Simulation summary

At the r2SCAN meta-GGA level, Ti3BN in Cmcm (remark: the magnetic order is undecided) shows a largest local moment of 0.11 μB, a saturation magnetic polarisation Js of 0.09 T, a Fermi-level spin polarization magnitude of 4 % and a ferromagnetic stabilization energy relative to the lowest competing magnetic order of 1 meV per magnetic atom. At the DFT-LDA level, Cu11CoIn4S16 (copper cobalt indium sulfide) in #115 (compare: mixture) shows a volume in the local-density approximation of 17.96 Å³/atom, an E_form calculated within the LDA of -0.408 eV/atom and a LDA max. site moment of 0.00 μB. According to r2SCAN+rVV10, the (10-2) surface plane of C6Cl6 (perchlorobenzene) in #14 has a surface energy per unit area of 0.13 J/m^2. At the r2SCAN+rVV10 level, NaTmZnS3 (sodium thulium zinc sulfide) in #160 (remark: 4f moments left out) shows a magnetic moment of 0.00 μB per atom. According to r2SCAN meta-GGA, Pd5Cu2In2 intermetallic in #123 has a bulk modulus B of 155 GPa. At the r2SCAN+D4 level, BiScAlTe3 (bismuth scandium aluminum telluride) in #166 shows a theoretical density of 5.54 g cm⁻³ and an energy above the lowest-energy combination of other phases of 44 meV per atom. According to r2SCAN meta-GGA, Ba9La2Ti12O36 (barium lanthanum titanium oxide) in #156 has a magnetic moment of 0.00 μB per atom. At the AMSET without the carriers' screening of phonons (r2SCAN's bands fitted to HSE06's, with spin-orbit coupling) level, CuAu-ordered copper indium disulfide in #115 shows a hole mobility at 600 K (AMSET) of 16 cm2/V·s, a peak thermoelectric power factor (PF) for holes calculated with AMSET at 600 K of 30.8 μW/(cm K²), a p-type Seebeck coefficient S (10¹⁹ cm⁻³, 600 K, AMSET) of 505 uV/K, a ZT_max (p-type, T = 600 K, κph assumed) of 1.02, an AMSET hole mobility along the second-best axis at 600 K of 17 cm2/V·s and a Fröhlich scattering rate for holes in the pristine material at 600 K of 107.5 per ps. According to r2SCAN meta-GGA, CoTi4I3 (cobalt titanium iodide) in #38 (wavelength: 555, thickness: 200) has a CIELAB b* of -1, a C* value in CIELAB colour space of 2, an α_sol (flat surface) of 67 %, a visible light transmittance of a film 200 nm thick of 0.00 %, a width of the photon-energy range with indefinite permittivity of 0.00 eV and a difference in reflectivity between polarization directions at a wavelength of 555 nm of 4 points. When WSi2 (I4/mmm) is measured, the bulk modulus is 222 GPa. According to a learned potential, Reuss's bound at 300 K, on a structure that the potential relaxed and DFT didn't, hexagonal tungsten silicide has a MLFF Reuss bound on the bulk modulus at T = 300 K of 221.9 GPa. At the r2SCAN meta-GGA level, Mg3Mo5Rh4 in P4/mmm shows a shear modulus G of 84 GPa and a Young's modulus of 216 GPa. At the r2SCAN+rVV10 level, ThBiSb (thorium bismuth antimonide) in #129 shows a shear modulus G of 36 GPa and a Young's modulus of 93 GPa. At the r2SCAN meta-GGA level, Ca3Ag4I10 (calcium silver iodide) in #12 shows a formation enthalpy of -1.11 eV/atom. At the PET-OMat, anharmonic (SCPH), static frequency at 300 K, on a structure that the potential relaxed and DFT didn't level, BiSn4PTe4 in #79 (temperature: 300) shows a static frequency of the lowest-lying zone-centre optic mode at 300 K by SCPH with a machine-learning interatomic potential of 39 cm⁻¹. At the r2SCAN meta-GGA level, BaSnF6 (barium hexafluorostannate) in #148 shows a shear modulus G of 26 GPa and a Young's modulus of 66 GPa. At the r2SCAN+U level, CaNi2(VO)2(PO4)4 in #26 (remark: without scattering by spins) shows an average lattice thermal conductivity of the isotopically pure crystal at 300 K (BTE, r2SCAN+U) of 1.96 W/(m·K). At the Boltzmann equation in r2SCAN level, Y2VO5 (yttrium vanadium oxide) in #62 (temperature: 300) (remark: without scattering by spins) shows a mean κ_lat at T = 300 K obtained by solving the phonon Boltzmann equation with r2SCAN force constants of 8.01 W/(m·K), a minimum over directions of the r2SCAN lattice thermal conductivity (LTC) at 300 K of 6.10 W/(m·K) and an anisotropy factor κ_lat(max)/κ_lat(min) at T = 300 K from the BTE with the r2SCAN meta-GGA of 1.82. According to a learned potential, on a structure that the potential relaxed and DFT didn't, Ca2Sc4SiS5 in #10 has a mean atomic volume of the structure optimised with a machine-learned potential and not with DFT of 19.47 Å³/atom, an E_f (MLIP energy and geometry, not DFT-relaxed) of -1.977 eV/atom and a MLIP energy above competing phases (MLIP-relaxed structure, no DFT relaxation) of 31 meV per atom. At the r2SCAN meta-GGA level, the (101) surface plane of PdH (palladium monohydride) in #55 shows a surface energy per unit area of 0.94 J/m^2. According to HSE06 hybrid DFT, Zr3Pt3Sb4 (zirconium platinum antimonide) in #220 has a computed minimum vertical gap between the valence and conduction bands of 1.37 eV. At the r2SCAN+rVV10 level, Te4S in #154 (temperature: 300) shows a lattice thermal conductivity along the c axis at 300 K (BTE, r2SCAN) of 1.71 W/(m·K). At the r2SCAN with the gap of HSE06, with independent particles level, SiSeS in #154 (gap: HSE06) shows a thickness for OD 3 at 193 nm of 90 nm, a film RI at 193 nm of 2.24 and a k_film(193 nm) of 1.15. At the r2SCAN+U level, NaYCu2O4 (sodium yttrium copper oxide) in #139 shows a bulk modulus B of 150 GPa. At the r2SCAN meta-GGA level, the (111) surface plane of Lu4Zr3O12 (lutetium zirconium oxide) in #2 shows a surface energy per unit area of 1.01 J/m^2. According to r2SCAN+U, with HSE06's ε∞, Na4MgFe3(PO4)4 in #2 has an ε(0) of 11.8. According to Boltzmann transport with scattering in proportion to the density of states (r2SCAN's bands fitted to HSE06's, with spin-orbit coupling), Ac2BiO2 (actinium bismuth oxide) in #64 (temperature: 300, bands: hse06) has a Seebeck coefficient α (no doping, 300 K, 1/τ ∝ DOS) of 246 uV/K. At the r2SCAN meta-GGA level, CdTe2 in Pnnm shows a magnetic moment of 0.00 μB per atom. At the r2SCAN meta-GGA level, MgPtF6 (magnesium platinum fluoride) in #148 shows a clamped-ion permittivity ε∞ computed with the r2SCAN functional of 2.56. At the r2SCAN+rVV10 level, Zn9Ga4Te11 (zinc gallium telluride) in #25 shows a theoretical density of 5.60 g cm⁻³, an energy above the lowest-energy combination of other phases of 21 meV per atom and a cohesive energy (E_coh) of 2.73 eV/atom. At the r2SCAN meta-GGA level, ErMn2H6 in F-43m shows a formation enthalpy of -0.40 eV/atom. At the r2SCAN meta-GGA level, Hf2BeC2 in R3m shows a r2SCAN resistivity of a square wire of width 8 nm at 300 K of 46.4 μΩ·cm. At the HSE06 with spin-orbit coupling level, GeSiHI in P3m1 (donors: 10, acceptors: 10, bias: 0.3) shows a computed offset of the lowest direct gap above the band gap of 0.04 eV and an electron density-of-states effective mass on the n side of 0.47 m_0.